r²SCAN gives the (0 0 1) facet of RhSi$_{3}$P$_{3}$ [P2$_{1}$, monoclinic] (outermost layer P, subsurface SiP) a change in distance of the outermost P atoms from the slab midplane on relaxation of -0.01 Å. r²SCAN gives the (1 1 1) facet of Ti$_{2}$Lu$_{2}$O$_{7}$ [C2/m, monoclinic] (outermost layer O, subsurface O and Lu) a change in distance of the outermost O atoms from the slab midplane on relaxation of -0.07 Å. r2SCAN+U predicts that the (0 1 0) facet of HfMnCa$_{2}$O$_{6}$ [P2$_{1}$/c, monoclinic] (outermost layer O, subsurface O and Ca) has a change in distance of the outermost O atoms from the slab midplane on relaxation of -0.25 Å. r²SCAN predicts that the (1 0 0) facet of PdCaBN [P4/nmm, tetragonal] (outermost layer PdCaBN, subsurface PdCaBN) has a change in distance of the outermost Ca atoms from the slab midplane on relaxation of -0.23 Å, a change in distance of the outermost Pd atoms from the slab midplane on relaxation of 0.04 Å, a change in distance of the outermost B atoms from the slab midplane on relaxation of -0.02 Å and a change in distance of the outermost N atoms from the slab midplane on relaxation of -0.28 Å. r2SCAN+U predicts that the (1 0 1) facet of MnNaK$_{2}$O$_{4}$ [Fddd, orthorhombic] (outermost layer K, subsurface Na) has a change in distance of the outermost K atoms from the slab midplane on relaxation of -0.51 Å. r2SCAN+rVV10 gives the (1 1 0) facet of vacancy-ordered double perovskite SnCs$_{2}$Cl$_{6}$ (outermost layer 2 Cl, subsurface Cs$_{2}$SnCl$_{2}$) a change in distance of the outermost Cl atoms from the slab midplane on relaxation of -0.04 Å. r2SCAN+U predicts that the (100) surface of Ni2Mn3O8 [C2/m] (ending in Ni over 4 O) has a change in distance of the outermost Ni atoms from the slab midplane on relaxation of -0.41 Å. r²SCAN predicts that the (0 0 1) facet of stannite SnMnCu$_{2}$Se$_{4}$ [I-42m, tetragonal] (outermost layer half a layer of Cu, subsurface 2 Se, pattern: 1 of 2 that end so) has a change in distance of the outermost Cu atoms from the slab midplane on relaxation of -1.25 Å. r²SCAN predicts that the (0001) facet of Al$_{2}$YbGe$_{2}$ [P-3m1, trigonal] (outermost layer Al, subsurface Ge) has a change in distance of the outermost Al atoms from the slab midplane on relaxation of -0.18 Å. r2SCAN+rVV10 predicts that the (1 0 0) facet of CaKBr$_{3}$ [Pnma, orthorhombic] (outermost layer 2 Br, subsurface K) has a change in distance of the outermost Br atoms from the slab midplane on relaxation of -0.20 Å. r2SCAN+U predicts that the (0 1 -1) facet of Co$_{2}$P$_{3}$O$_{10}$ [P-1, triclinic] (outermost layer O, subsurface Co$_{2}$O$_{3}$) has a change in distance of the outermost O atoms from the slab midplane on relaxation of -0.06 Å. r²SCAN gives the (1 0 1) facet of GaTi$_{5}$Sb$_{2}$ [I4/mcm, tetragonal] (outermost layer Ti, subsurface Sb) a change in distance of the outermost Ti atoms from the slab midplane on relaxation of -0.30 Å. r²SCAN gives the (1 1 0) facet of popovite (Cu$_{5}$O$_{10}$As$_{2}$) (outermost layer CuO, subsurface O) a change in distance of the outermost O atoms from the slab midplane on relaxation of 0.18 Å and a change in distance of the outermost Cu atoms from the slab midplane on relaxation of -0.38 Å. r²SCAN gives the (110) surface of Cu3Si [Pm-3m] (ending in half a plane of Cu over CuSi) a change in distance of the outermost Cu atoms from the slab midplane on relaxation of -0.23 Å. r2SCAN+rVV10 gives the (001) surface of Ba2GeSe4 [P21/m] (ending in Ba over Se) a change in distance of the outermost Ba atoms from the slab midplane on relaxation of -0.39 Å. r²SCAN gives the (1 0 0) facet of MgCaGe [Pnma, orthorhombic] (outermost layer Ca, subsurface Mg) a change in distance of the outermost Ca atoms from the slab midplane on relaxation of -0.25 Å.